In-doped wurtzite CdS (P6₃mc) with 6.25% of the Cd sites replaced by In (1.2×10²¹ cm⁻³), periodic array of neutral dopants, at the undoped r2SCAN+rVV10 lattice, no spin-orbit coupling by HSE06 on r2SCAN geometries (remark: this method missed its lab check) -> computed change in the band gap on doping (between the host-like band edges) -0.282 eV
P4̅m2 InAlP2 with O at 1.4×10²¹ cm⁻³ on 6.25% of P sites, ordered alloy, periodic array of neutral dopants, at the undoped r2SCAN lattice, no spin-orbit coupling by r2SCAN (remark: not checked against measurements; other states lie between the host-like edges) -> computed change in the band gap on doping (between the host-like band edges) 0.254 eV
InN (space group P63mc) with 2.78% Sn occupancy of the In sites (8.9×10²⁰ Sn atoms per cm³), periodic array of neutral dopants, at the undoped r2SCAN lattice, no spin-orbit coupling by TASK on r2SCAN geometries (remark: the same calculation in HSE06 missed its lab check) -> computed change in the band gap on doping (between the host-like band edges) -0.073 eV
In2O3 (Ia-3) with Y on 1.56% of the In sites (4.8×10²⁰ cm⁻³), periodic array of neutral dopants, site beside 6 O, at the undoped r2SCAN lattice, site symmetry 2, no spin-orbit coupling by r2SCAN (remark: the same calculation in HSE06 missed its lab check; another form is close in energy, and other methods may prefer it) -> computed change in the band gap on doping (between the host-like band edges) 0.057 eV
cadmium-doped γ-InSe, R3m, with Cd substituting for 2% of the In atoms (3.4×10²⁰ /cm³), bulk layered crystal, periodic array of neutral dopants, site beside 3 Se and 1 In (in its layer's upper half, along z), at the undoped r2SCAN+rVV10 lattice, site symmetry 3m, no spin-orbit coupling by TASK on r2SCAN+rVV10 geometries (remark: the same calculation in HSE06 missed its lab check; another form is close in energy, and other methods may prefer it) -> computed change in the band gap on doping (between the host-like band edges) -0.015 eV
As-site-doped BAs (F-43m) with 5.7×10²⁰ C atoms per cm³ (1.56% of that sublattice), periodic array of neutral dopants, at the undoped r2SCAN lattice, no spin-orbit coupling by HSE06 on r2SCAN geometries (remark: this method missed its lab check) -> computed change in the band gap on doping (between the host-like band edges) -0.029 eV
bulk BAs (F-43m) in which Zn substitutes for 3.12% of the B (N_Zn = 1.1×10²¹ cm⁻³), periodic array of neutral dopants, at the undoped r2SCAN lattice, no spin-orbit coupling by r2SCAN (remark: the same calculation in HSE06 missed its lab check) -> computed change in the band gap on doping (between the host-like band edges) -0.170 eV